DFT results

compound	space group	case	theory	remark	result
rock-salt magnesium selenide	Fm3̄m, #225	Hf incorporated on the Mg sublattice (HfMg), site fraction 1/16	mBJ	doubtful: the moment doesn't fit the electron count, so bands are partly filled on this k-mesh	net magnetic moment of the simulation cell (spin only) 1.775 Bohr magnetons; largest on-site spin moment 0.931 Bohr magnetons
Sr₃CaIr₂Au₂In₈	Cm, #8	-	PET-OMat-S (machine-learned potential)	-	volume per atom 25.1 Å3/atom